At the HSE06 on r2SCAN geometries level, a Ga atom (bonded to 4 O at 1.81 to 1.88 Å) in non-crystalline In–Ga–Zn oxide with [In]:[Ga]:[Zn] = 1:1:2 (melt-quench model no. 3, without defects) (remark: such values missed their lab check; a learned potential made the glass) shows a quadrupole coupling C_Q of ⁷¹Ga of 17.1 MHz.
According to rev-vdW-DF2//r2SCAN+rVV10, the etch step (*Si)(*SiH)2SiH + HBr(g) → (*Si)(*SiH)SiHBr + *SiH2 (HBr breaking the Si-Si chain bond) on H-covered Si(110) with one adatom bound to each topmost Si (1.25 nm² surface cell) (remark: r2SCAN+rVV10 missed its lab check on barriers) has an activation barrier (from the adsorbed state) of 1.47 eV, a transition-state energy (relative to the separated reactants) of 1.31 eV, a reverse barrier of 1.22 eV and an overall barrier (largest rise from any state to a later one) of 1.47 eV.
According to r2SCAN+rVV10, a 3-atom Ag cluster on α-cristobalite SiO2(101) with 4.9 F per nm² (lowest form found, unreacted with the surface) (remark: this method missed its lab check) has a binding energy per atom against isolated adatoms (positive if bound) of 0.92 eV, an energy to detach one atom as an isolated adatom of 0.97 eV, an energy per atom relative to the bulk metal of 2.01 eV and a binding energy per atom against free atoms (positive if bound) of 1.16 eV.
At the CCSD(T)//ωB97X-D3(BJ) level, the electron-induced heterolytic cleavage SiFClBr$_2$ → SiFClBr⁺ + Br⁻ in the gas phase (remark: not checked against measurements) shows a thermochemical threshold energy at 0 K of 8.71 eV.
According to scalar-relativistic r2SCAN, an isolated pair of neutral Nb and Sn atoms (lowest electronic state found, positive if the Sn end is positive) has a dipole moment (0.8 Å apart) of -3.96 D, a dipole moment (0.9 Å apart) of -4.28 D, a dipole moment (1 Å apart) of -4.56 D, a dipole moment (1.1 Å apart) of -6.01 D, a dipole moment (1.2 Å apart) of -5.43 D and a dipole moment (1.3 Å apart) of -2.27 D.
At the HSE06 at r2SCAN's lattice level, a vacant Hf site complexed with P replacing Si (VHf–PSi) in hafnium silicate [No. 141] (charge state -1, C1 symmetry) (remark: further local modes may be missing) shows a mean distance from P to 4 O neighbours (for the defect's P) of 1.538 Å and a bond length O-O (at the defect) of 1.449 Å.
According to HSE06 + Boltzmann transport with a constant mean free path, LaRu$_4$B$_4$ [No. 86] (at the r2SCAN equilibrium geometry) (remark: not checked against measurements) has a transverse orbital magnetoresistance Δρ/ρ (averaged over three axes, with field times mean free path at 100 T nm) of 2.0 %, a transverse orbital magnetoresistance Δρ/ρ (averaged over three axes, with field times mean free path at 1000 T nm) of 43 %, a longitudinal orbital magnetoresistance Δρ/ρ (averaged over three axes, with field times mean free path at 100 T nm) of 0.82 % and a longitudinal orbital magnetoresistance Δρ/ρ (averaged over three axes, with field times mean free path at 1000 T nm) of 16 %.
According to RPBE, Rh self-diffusion along the coincidence interface of Rh(111) with Ta-terminated WC-type TaN(0001) (domain-matched at 16:13 surface unit cells, 13.9° twist, TaN carrying strains of 1.5% and 1.5%) (remark: the same calculation in r2SCAN missed its lab check; an idealized interface) has a migration barrier of the Rh vacancy (along [-101]) of 1.26 eV, a migration barrier of the Rh vacancy (along [1-21]) of 1.26 eV, a migration barrier of the Rh self-interstitial (along [-101]) of 0.87 eV and a migration barrier of the Rh self-interstitial (along [1-21]) of 0.87 eV.
According to HSE06 (relaxed in HSE06) + transition-state theory with r2SCAN prefactors, oxygen vacancy in amorphous indium–gallium–zinc oxide (In:Ga:Zn atomic ratio 3:1:1) (model 5 (168 atoms/cell)) (remark: a learned potential made the glass; not checked against measurements; corrected for the glass's own relaxation) has a log10 of the defect's diffusivity in cm²/s (at 100 °C, Fermi level at the conduction band minimum, with trapping at charge 0) of -13.8, a log10 of the defect's diffusivity in cm²/s (at 200 °C, Fermi level at the conduction band minimum, with trapping at charge 0) of -11.4, a log10 of the defect's diffusivity in cm²/s (at 300 °C, Fermi level at the conduction band minimum, with trapping at charge 0) of -9.9 and a log10 of the defect's diffusivity in cm²/s (at 400 °C, Fermi level at the conduction band minimum, with trapping at charge 0) of -8.8.
At the LC-ωPBE-D3(BJ)/SMD//B3LYP-D4 level, the aqueous oxidation of the Ge-Ge bond of Ge(OH)3-GeH3 (a cluster model of germanium) by H2O2 (3 further explicit waters, etchant at 1 mol/L, multistep oxidation) (remark: this method missed its lab check; the change with temperature is unreliable; ωB97M-V's barriers for Ge and SiGe are far above those from measured etch rates) shows a log10 of the Eyring rate per bond in s⁻¹ (80 °C, 1 mol/L of etchant) of -10.7.
According to ωB97M-V/SMD//B3LYP-D4 with 12 explicit outer waters, [Y(SO$_4$)(H$_2$O)$_7$]⁺(aq) (square antiprismatic, singlet, ligand bound by 1 sulfuryl O; ligand, in any protonation state: sulfate) has a total intrinsic atomic orbital charge on the outer waters of 0.33 e.
At the harmonic transition-state theory on r2SCAN+rVV10//rev-vdW-DF2 level, *MoO(OH)F$_2$ + *H → *MoOF$_2$ + *H$_2$O on Mo(110) (remark: the same calculation in rev-vdW-DF2 missed its lab check on barriers; the saddle is only one stage's, and another may be higher; DFT didn't follow the whole path) shows a log10 of the forward rate constant in s⁻¹ (200 °C, per site at unit coverages) of -5.2, a log10 of the forward rate constant in s⁻¹ (300 °C, per site at unit coverages) of -1.8, a log10 of the forward rate constant in s⁻¹ (400 °C, per site at unit coverages) of 0.6 and a log10 of the backward rate constant in s⁻¹ (300 °C, per site at unit coverages) of 8.0.
According to binary-encounter-Bethe (BEB) theory on Hartree-Fock orbitals with an ωB97M-V threshold, gaseous nPrNH2 (name: propylamine) (remark: not checked against measurements) has a total electron-impact ionization cross section at 70 eV of 10.7 Å², a total electron-impact ionization cross section at 100 eV of 10.5 Å², a total electron-impact ionization cross section at 200 eV of 8.37 Å², a total electron-impact ionization cross section at 500 eV of 4.92 Å² and a total electron-impact ionization cross section at 1000 eV of 2.98 Å².
At the HSE06 on r2SCAN geometries level, an O atom (bonded to 2 In, 1 Ga and 1 Zn; 3.10 Å from the defect) at an O vacancy (charge +2; the missing O was bonded to 1 In, 1 Ga and 2 Zn; nearest metals Zn at 2.3 Å, In at 2.7 Å, Zn at 2.7 Å, Ga at 2.9 Å and Ga at 3.3 Å) in non-crystalline In–Ga–Zn oxide with [In]:[Ga]:[Zn] = 3:1:2 (remark: such values missed their lab check; a learned potential made the glass) shows a quadrupole coupling C_Q of ¹⁷O of 3.70 MHz.
According to r2SCAN+rVV10 with HSE06 band edges, Ru replacing Zn (RuZn) in zinc telluride [No. 216] has a zero phonon line (electron capture at charge 0) of 1.18 eV, a relaxation energy (electron capture at charge 0) of 0.17 eV, a mean phonon energy (electron capture at charge 0) of 19 meV, a lower bound on the Huang Rhys factor (electron capture at charge 0) of 8.9, a classical barrier to nonradiative capture (electron capture at charge 0) of 1.50 eV and an emission width at 300 K (electron capture at charge 0) of 0.23 eV.
According to rev-vdW-DF2, scandium bromide [No. 148] (remark: not checked against measurements; has imaginary modes) has a harmonic enthalpy of formation at 298 K (from solid Sc and Br2 gas at 1 bar) of -1.983 eV/atom.
According to B2GP-PLYP-D3(BJ)//ωB97X-D3(BJ), the gas-phase ion-pair formation e⁻ + CuH(hfac) → CuH⁺ + hfac⁻ + e⁻ (hfac: hexafluoroacetylacetonato) (remark: not checked against measurements) has a thermochemical threshold energy at 0 K of 8.21 eV.
According to r2SCAN+rVV10, the reaction Hf(acac)2* + Hacac(g) → Hf(acac)3* + H* (on O) at a top Hf atom (originally bonded to 5 O) on bare amorphous HfO2 (1.19 nm² cell) (remark: not checked against measurements; a state may be metastable; crowded by its periodic images; one patch of a glass that a learned potential made) has a reaction energy of the ligand's uptake of -1.24 eV.
According to DFT (r2SCAN), the oxygen vacancy with adjacent nitrogen substitution (2 N for 2 O) close to the interface of amorphous SiO$_2$ on amorphous InGaZnO$_4$ (model 2) (d$_{int}$ = 6.6 Å (in a-InGaZnO$_4$, from interface #1)) (remark: one site in one model; shallow levels aren't counted; the defect moves or rebonds away from this site; includes a wider rearrangement of the stack) has a stable charge with the Fermi level at the VBM of amorphous InGaZnO4 of 4 e and a stable charge with the Fermi level at the CBM of amorphous InGaZnO4 of 2 e.
At the RPBE on rescaled r2SCAN geometries level, a suspended (0001)-oriented film, 1.71 nm in thickness, of ruthenium [No. 194] (number of atomic layers N = 8) shows a density of states at the Fermi level of 1.03 states/(eV atom).
At the HSE06 (partly with r2SCAN force constants) + T-matrix and Boltzmann transport level, Fe replacing Si (FeSi) in 4H-silicon carbide (4H, Si(h) site, charge state -1, 5 unpaired electrons, free-carrier scattering neglected, directionally averaged) (remark: the same calculation in r2SCAN missed its lab check on dopants that give free carriers; the defect's scattering is probably a little low; leaves out scattering by the defect's spin or reorientation) shows a threshold defect concentration (lowering the lattice thermal conductivity at 300 K by 10%) of 5.2e+18 cm⁻³ and a threshold defect concentration (lowering the lattice thermal conductivity at 300 K by 50%) of 1.1e+20 cm⁻³.
According to ωB97M-V//ωB97X-D3(BJ), gas-phase fragmentation of the SiCl$_2$(SH)⁻ anion to Cl⁻ and neutral SiCl(SH) (remark: not checked against measurements) has a dissociation energy at 0 K of 1.90 eV.
According to CCSD(T)//ωB97X-D3(BJ), the dissociation of NbOBr$_3$ into NbBr$_3$ and O in the gas phase (remark: not checked against measurements; some of this molecule's thresholds have a large triples correction) has a bond dissociation energy at 0 K of 7.64 eV.
At the DFT (r2SCAN) level, an O atom (bonded to 3 Ga; 3.20 Å from the defect) at an O vacancy (charge +2; the missing O was bonded to 2 Ga; nearest metals Ga at 2.4 Å, Ga at 2.7 Å, Ga at 3.0 Å, Ga at 3.3 Å and Ga at 3.5 Å) in amorphous form of Ga$_2$O$_3$ (remark: not checked against measurements; a learned potential made the glass; without the cell's charged background, about 0.2 eV higher per unit of positive charge; with the core hole its sign may differ) shows an initial-state O 1s binding-energy shift (relative to its element's mean in the defect-free film) of 0.06 eV and an initial-state O 1s binding-energy shift (relative to the same atom without the defect) of -0.23 eV.
At the DFT-PBEsol level, the Ta vacancy on the Si/Ta-terminated (11$\bar{2}$0) surface of C40 TaSi$_2$ (bulk-truncated surface, most stable termination) (remark: the same calculation in r2SCAN missed its lab check on pure metals' adatoms; a lower path may exist; a lower form of the defect may exist; this ideal face wouldn't be stable in equilibrium) shows a migration barrier (along [001]) of 4.10 eV.
According to B3LYP-D4/C-PCM with no outer waters, C$_4$H$_6$O$_5$ in aqueous solution (singlet, protonated at alcohol O and carboxyl O ×2; ligand, in any protonation state: L-malate) has a O-H bond length of the most positive H of 0.977 Å and a zero-point energy of 286.2 kJ/mol.
At the DD-r2SCAN level, a N-on-O antisite defect (NO) in sinoite (disilicon dinitride oxide) (ground-state structure at each charge state q) (remark: not checked against measurements) shows a lowest principal value of the elastic dipole (positive if it expands the crystal) (charge -1, Fermi level at the valence band top) of 0.8 eV, a middle principal value of the elastic dipole (positive if it expands the crystal) (charge -1, Fermi level at the valence band top) of 2.6 eV and a highest principal value of the elastic dipole (positive if it expands the crystal) (charge -1, Fermi level at the valence band top) of 10.5 eV.
At the B2GP-PLYP-D3(BJ)//ωB97X-D3(BJ) level, gaseous AlHMe2 (name: hydridodimethylaluminium (DMAH)) (remark: not checked against measurements; the ion is at best metastable) shows an adiabatic electron affinity of -0.04 eV and an anion vertical detachment energy of 0.64 eV.
At the ωB97X-D3(BJ) level, gaseous n-C4F9⁺ (singlet, cation of: nonafluorobutyl radical) shows a least positive Hirshfeld charge on one F atom of -0.06 e, a most positive Hirshfeld charge on one F atom of 0.13 e, a least positive Hirshfeld charge on one C atom of 0.14 e and a most positive Hirshfeld charge on one C atom of 0.39 e.
According to DFT-PBEsol, the coincidence interface of RhAl(110) with O-terminated α-quartz SiO2(0001) (domain-matched at 10:6 surface unit cells, 0° twist, SiO$_2$ carrying strains of 0.9% and -1.1%) (remark: the same calculation in r2SCAN missed its lab check; an idealized interface; a lower structure may exist; the partner has distorted; the bare oxygen-rich face may have a lower form) has a work of adhesion of 4.61 J/m².
At the LAK level, SrPdIn$_2$ [No. 63] (relaxed using the r2SCAN functional, a the shortest axis and b the longest) shows a product ρλ of resistivity and mean free path (constant mean free path, along a) of 20.3 ×10⁻¹⁶ Ω m², a product ρλ of resistivity and mean free path (constant mean free path, along b) of 23.1 ×10⁻¹⁶ Ω m², a product ρλ of resistivity and mean free path (constant mean free path, along c) of 14.6 ×10⁻¹⁶ Ω m² and a product ρλ of resistivity and mean free path (constant mean free path, from the conductivity's mean over directions) of 18.7 ×10⁻¹⁶ Ω m².
According to B3LYP-D4/C-PCM, the second intermediate in the aqueous cleavage of the Zr-O bond of Zr(OH)3-OSi(OH)3 (a cluster model of a silicate of Zr) by F⁻ (3 further explicit waters, etchant at 1 mol/L, a path on which the metal first binds the new group; at this point: with the bond whole and a new group other than water on the metal) has a Zr-O distance (bond to the leaving group) of 2.409 Å, a Zr-F distance (new bond) of 2.032 Å and an angle between the new bond and the bond to the leaving group of 84 degrees.